Simulation summary

SnSTe (C2/m, monoclinic) by r²SCAN -> electronic density of states near the Fermi level (within about 0.2 eV) 0.159 states/eV per atom
Ta2WTi2C5 (tantalum tungsten titanium carbide) (P3m1, trigonal), on the lattice of Ta2WMo2C5 by r²SCAN -> electronic density of states near the Fermi level (within about 0.2 eV) 0.507 states/eV per atom
titanium(I) fluoride (TiF) (R-3m, rhombohedral), +2% biaxial strain in the (0001) plane by r²SCAN (remark: doubtful: the average over energy may be far from the value at the Fermi level itself, and can even change the other way) -> electronic density of states near the Fermi level (within about 0.2 eV) 0.392 states/eV per atom, mean Fermi velocity ⟨v_F⟩ 1.146 10⁵ m/s
Ti4Mo (I4/m) by PBEsol+SOC -> electronic density of states near the Fermi level (within about 0.2 eV) 1.589 states/eV per atom
ScPtPd2 (P4/mmm), at 15 GPa by GGA-PBEsol -> electronic density of states near the Fermi level (within about 0.2 eV) 0.717 states/eV per atom, mean Fermi velocity ⟨v_F⟩ 3.725 10⁵ m/s
VWIrPt intermetallic (Pmmm, orthorhombic), on the lattice of VWIrNi by WC -> electronic density of states near the Fermi level (within about 0.2 eV) 0.496 states/eV per atom, mean Fermi velocity ⟨v_F⟩ 6.144 10⁵ m/s
CV2 (P-3m1, trigonal) by r²SCAN -> electronic density of states near the Fermi level (within about 0.2 eV) 0.417 states/eV per atom
hafnium(IV) telluride (HfTe2) (R-3m, rhombohedral) by LDA -> electronic density of states near the Fermi level (within about 0.2 eV) 0.266 states/eV per atom, mean Fermi velocity ⟨v_F⟩ 4.552 10⁵ m/s
Pt7Ni intermetallic (Fm-3m, cubic) by WC -> electronic density of states near the Fermi level (within about 0.2 eV) 1.714 states/eV per atom, spin polarization near E_F -26.83 %, highest spin moment of any atom 0.945 μ_B
TiVGe (titanium vanadium germanide) (Ima2, orthorhombic) by GGA-PBEsol -> electronic density of states near the Fermi level (within about 0.2 eV) 0.804 states/eV per atom, Hill shear modulus 103.8 GPa, Hill Young's modulus E_H 256.4 GPa, polarization-averaged intraband plasma energy 3.150 eV, directionally averaged resistivity–mean free path product 14.20 10⁻¹⁶ Ω m², Hill-averaged Poisson ratio 0.235
NbRu5 intermetallic (Cmmm, orthorhombic), on the lattice of NbNi5 by r2SCAN+rVV10 -> electronic density of states near the Fermi level (within about 0.2 eV) 0.755 states/eV per atom
SrMg2PtIn intermetallic (I4mm, tetragonal) by vdW-DF3-opt2 -> electronic density of states near the Fermi level (within about 0.2 eV) 0.538 states/eV per atom
Cu2AgSn2 intermetallic (P-3m1, trigonal) by optB88-vdW (remark: doubtful) -> electronic density of states near the Fermi level (within about 0.2 eV) 0.375 states/eV per atom
TaNbCo3Cu (R3m), -1.5% biaxial strain in the (0001) plane by HSE -> electronic density of states near the Fermi level (within about 0.2 eV) 0.475 states/eV per atom, energy relative to the unstrained structure 7.779 meV atom⁻¹, half-trace of the in-plane stress tensor (compression negative) -6.785 GPa
TaNi5 intermetallic (Cmmm, orthorhombic), on the lattice of VNi5 by r²SCAN -> electronic density of states near the Fermi level (within about 0.2 eV) 0.729 states/eV per atom
MgLaAg2 intermetallic (Fm-3m, cubic) by OFR2 -> electronic density of states near the Fermi level (within about 0.2 eV) 0.902 states/eV per atom, mean Fermi velocity ⟨v_F⟩ 4.116 10⁵ m/s
AlB (R-3m) by BEEF-vdW -> electronic density of states near the Fermi level (within about 0.2 eV) 0.195 states/eV per atom, mean Fermi velocity ⟨v_F⟩ 12.94 10⁵ m/s
La2BCl (R-3m) by HSE -> electronic density of states near the Fermi level (within about 0.2 eV) 0.568 states/eV per atom, mean Fermi velocity ⟨v_F⟩ 1.691 10⁵ m/s, Hill shear modulus 26.09 GPa, Hill Young's modulus E_H 65.71 GPa, stiffness matrix element C11 93.82 GPa, stiffness matrix element C12 35.66 GPa
WP2 (Cmc21), -2% biaxial strain in the (100) plane by HSEsol+SOC -> electronic density of states near the Fermi level (within about 0.2 eV) 0.151 states/eV per atom, energy relative to the unstrained structure 18.18 meV atom⁻¹, half-trace of the in-plane stress tensor (compression negative) -10.36 GPa
Ni3Pd intermetallic (Pm-3m, cubic), on the lattice of Ni3Fe by GGA-PBEsol -> electronic density of states near the Fermi level (within about 0.2 eV) 1.496 states/eV per atom, mean Fermi velocity ⟨v_F⟩ 2.789 10⁵ m/s, spin polarization near E_F -73.14 %, highest spin moment of any atom 0.706 μ_B
MnNiSi4 (manganese nickel silicide) (P4/mmm, tetragonal) by TASK -> electronic density of states near the Fermi level (within about 0.2 eV) 0.429 states/eV per atom
ZrMoSeTe3 (P3m1, trigonal) by rVV10 -> electronic density of states near the Fermi level (within about 0.2 eV) 0.327 states/eV per atom, Hill shear modulus 16.28 GPa, Hill Young's modulus E_H 42.56 GPa, stiffness matrix element C11 91.43 GPa, stiffness matrix element C12 38.05 GPa, stiffness matrix element C13 15.10 GPa
Fe9Ge (C2/m), at 10 GPa by r²SCAN -> electronic density of states near the Fermi level (within about 0.2 eV) 0.383 states/eV per atom, spin polarization near E_F -1.60 %, highest spin moment of any atom 2.659 μ_B
CdPb2Sn2Te5 (Imm2) by r²SCAN -> electronic density of states near the Fermi level (within about 0.2 eV) 0.048 states/eV per atom
Zr2Cd intermetallic (I4/mmm, tetragonal) by r²SCAN -> electronic density of states near the Fermi level (within about 0.2 eV) 0.867 states/eV per atom, mean Fermi velocity ⟨v_F⟩ 3.370 10⁵ m/s, polarization-averaged intraband plasma energy 4.179 eV, free-carrier plasma energy in the ab plane 4.298 eV, Drude plasma energy ħω_p along the c axis 3.930 eV, directionally averaged resistivity–mean free path product 12.75 10⁻¹⁶ Ω m²
B19 MoRh, +2.4% uniaxial strain along [010] by GGA-PBEsol -> electronic density of states near the Fermi level (within about 0.2 eV) 0.787 states/eV per atom, mean Fermi velocity ⟨v_F⟩ 4.983 10⁵ m/s, longitudinal stress in uniaxial tension (+) or compression (−) 10.27 GPa
InGa2AsSb2 (P3m1, trigonal), -3.6% biaxial strain in the (0001) plane, other dimensions held by MS2 -> electronic density of states near the Fermi level (within about 0.2 eV) 0.078 states/eV per atom
TiNi3Li2 (P4/mmm), on the lattice of TiNi3Zn2 by r²SCAN -> electronic density of states near the Fermi level (within about 0.2 eV) 0.682 states/eV per atom, polarization-averaged intraband plasma energy 4.429 eV, free-carrier plasma energy in the ab plane 4.133 eV, Drude plasma energy ħω_p along the c axis 4.967 eV, directionally averaged resistivity–mean free path product 10.04 10⁻¹⁶ Ω m², ρ_0λ within the basal plane 10.18 10⁻¹⁶ Ω m²
LaRuAs2 (lanthanum ruthenium arsenide) (R-3m, rhombohedral) by LDA -> electronic density of states near the Fermi level (within about 0.2 eV) 0.580 states/eV per atom, mean Fermi velocity ⟨v_F⟩ 4.116 10⁵ m/s
Nb4Co intermetallic (Fmmm, orthorhombic) by HSE -> electronic density of states near the Fermi level (within about 0.2 eV) 0.867 states/eV per atom
Mo3Ag2Cu3 intermetallic (Amm2, orthorhombic), on the lattice of Mo3Rh2Cu3 by r²SCAN -> electronic density of states near the Fermi level (within about 0.2 eV) 0.530 states/eV per atom
La2RuC (lanthanum ruthenium carbide) (Immm, orthorhombic) by mBEEF -> electronic density of states near the Fermi level (within about 0.2 eV) 0.767 states/eV per atom, mean Fermi velocity ⟨v_F⟩ 3.969 10⁵ m/s